transition-state theory on rev-vdW-DF2//r2SCAN+rVV10 run on methyl-functionalized amorphous SiO2 (model of SiOCH) with 2.8 Si-CH3/nm² and 1.4 OH/nm², reaction O-H* + RuCpEt(CO)2 → O-Ru(C5H5)(CO)2* + C2H6 (RuCpEt(CO)2 = dicarbonyl(cyclopentadienyl)(ethyl)ruthenium) at a full inhibitor layer of bis(dimethylamino)dimethylsilane (bound by SiMe2(NMe2)2 + H* → SiC4H12N* + C2H7N; 0.7 per nm²), lateral cell area 1.45 nm², under 10 Pa of gas (remark: not checked against measurements; an unconfirmed saddle; one patch of a glass that a learned potential made; the slab may have a lower form; with estimated vibrations) finished: lg(k/s⁻¹) for the reaction starting from the adsorbed state, 250 °C = -7.9